Computed values

hybrid DFT (HSE06) run on monoclinic PtC8S4F12 [P2_1/c] finished: calculated band gap = 1.49 eV
r2SCAN+U run on BaNiO2 [Cmcm], (110) surface, no spin finished: surface energy = 0.76 J/m²
DFT (r2SCAN) run on Ba3Sc(BO3)3 [R-3] finished: density = 4.79 g/cm³, energy above competing phases = -33 meV/atom, cohesive energy = 6.54 eV/atom
DFT (r2SCAN) run on orthorhombic Nb3Be2B2 [Immm] finished: mean surface energy of the equilibrium shape = 3.323 J/m², share of the equilibrium shape on its main form of face = 38 %, flatness of the equilibrium shape = 1.01, elongation of the equilibrium shape = 1.02, sphericity of the equilibrium shape = 0.96, formation energy of a 5 nm particle = -0.329 eV per atom
DFT (r2SCAN) run on hexagonal Nb4SiC2(0001) surface [P6_3/mmc] finished: surface energy = 2.20 J/m²
DFT (r2SCAN) run on monoclinic CaPd3As2 [C2/m] finished: energy of formation = -0.78 eV per atom
r2SCAN+rVV10 run on A15 Ti3Ir finished: energy of formation = -0.61 eV per atom
RPBE run on Pt2InTe3 [P-3m1], (0001) surface (remark: relaxed again to a c axis 11% longer than its try's) finished: adsorption energy of O by RPBE = 2.393 eV, adsorption energy of OOH by RPBE = 3.97 eV, adsorption energy of O less that of OOH by RPBE = -1.57 eV